Simulation summary

| Compound | Space group | Case | Method | Result |
|---|---|---|---|---|
| monoclinic Ge4SSe3 | Pm | - | rev-vdW-DF2 | directionally averaged hole effective mass (harmonic mean) 0.571 m0 |
| orthorhombic W3MoO12 | Pmmm | +0.5% uniaxial strain along [100] | CHGNet 0.3.0 (machine-learned potential) | V/N 14.4 Å^3/atom |